DFT results

Mg4CdSeTe4 in R-3m, Li_{i}⁰, 30-atom cell, from the pure elements by LDA (remark: doubtful: it includes the strain energy of another functional's geometry) -> formation energy E_f -1.04 eV
sodium tetrafluoroaurate in I4/mcm, V_{F}⁰, 24-atom cell, from the pure elements by r²SCAN -> formation energy E_f 3.17 eV
In5AlP2As4 in Pm, neutral In vacancy (site 4 of 5), 24-atom cell, from the pure elements by PET-OMAD-S+D3(BJ) (machine-learned potential) -> formation energy E_f 3.43 eV
zirconium silicon sulfide in P4/nmm, S_{i}⁰, 24-atom cell, from the pure elements by LAK (remark: doubtful: it includes the strain energy of another functional's geometry) -> formation energy E_f 5.40 eV
alpha-germanium monotelluride, Ge_{Te}⁰, under +1.6% of biaxial strain in the (0001) plane, 32-atom cell, Ge-rich by vdW-DF (remark: doubtful: it includes the strain energy of another functional's geometry) -> formation energy E_f 1.05 eV
Nb2CO2Se in P2_1, V_{Nb}⁰ (next to 2 C and 2 O), 24-atom cell, from the pure elements by GGA-PBEsol -> formation energy E_f 3.69 eV
Ni2Co2SiGe in Pm, V_{Ni}⁰ (next to 5 Co, 3 Ge, 3 Ni and 2 Si), 24-atom cell, from the pure elements by GGA-PBE -> formation energy E_f 1.18 eV
orthorhombic MgSiN2 in Pna21, neutral Si-on-Mg antisite, 32-atom cell, from the pure elements by r²SCAN -> formation energy E_f 4.79 eV
Ti3WO8 in Cmmm, V_{Ti}⁰ (site 1 of 2), 24-atom cell, from the pure elements by GGA-PBE -> formation energy E_f 4.56 eV
In2AgCuS4 in P-4m2, V_{Ag}⁰, 32-atom cell, from the pure elements by PET-MAD-S 1.6 (machine-learned potential) -> formation energy E_f 0.38 eV
Ba3ZrSnO7 in I4mm, neutral Ba vacancy (site 1 of 3), 24-atom cell, from the pure elements by GGA-PBEsol -> formation energy E_f 9.05 eV
SiGe in R-3m, Si_{i}⁰, 64-atom cell, Ge-rich by GGA-PBEsol (remark: doubtful) -> formation energy E_f 3.19 eV